DFT results

Compound  Symmetry  Theory  Remark  Result
Mn5Co2Al  Pmn2_1  r²SCAN  -  maximum local magnetic moment 3.52 μ_B; Js 0.00 T; spin polarization ratio at the Fermi energy (absolute value) 0.00 %
TaVGe2  Pm  r²SCAN  -  maximum local magnetic moment 1.82 μ_B; Js 0.00 T; spin polarization ratio at the Fermi energy (absolute value) 0.00 %; energy advantage of parallel spin alignment over the best alternative arrangement -68 meV per magnetic atom
Ruddlesden–Popper Sr2FeO3F  -  r²SCAN+U  -  maximum local magnetic moment 3.78 μ_B; Js 0.00 T; energy advantage of parallel spin alignment over the best alternative arrangement -214 meV per magnetic atom
Cu2ZnMn(AsO4)2  C2/m  HSE  -  maximum local magnetic moment 4.26 μ_B; Js 0.00 T; energy advantage of parallel spin alignment over the best alternative arrangement -2 meV per magnetic atom
CaNiScO4  Pc  r²SCAN+U  the magnetic order is undecided  maximum local magnetic moment 1.67 μ_B; Js 0.00 T; energy advantage of parallel spin alignment over the best alternative arrangement 0.0 meV per magnetic atom
TiMo4Mn3  R-3m  r²SCAN  -  maximum local magnetic moment 2.65 μ_B; Js 0.37 T; spin polarization ratio at the Fermi energy (absolute value) 32 %; energy advantage of parallel spin alignment over the best alternative arrangement 82 meV per magnetic atom
Ba2CrRuO6  R-3m  r²SCAN  -  maximum local magnetic moment 2.17 μ_B; Js 0.00 T; energy advantage of parallel spin alignment over the best alternative arrangement -340 meV per magnetic atom
YCo3Si  P4/nmm  r²SCAN  the magnetic order is undecided  maximum local magnetic moment 1.94 μ_B; Js 0.47 T; spin polarization ratio at the Fermi energy (absolute value) 29 %; energy advantage of parallel spin alignment over the best alternative arrangement 1 meV per magnetic atom